First-principles data

orthorhombic CGa₃La₂ (Imm2) by hybrid DFT (HSE06) => volume 21 Å³/atom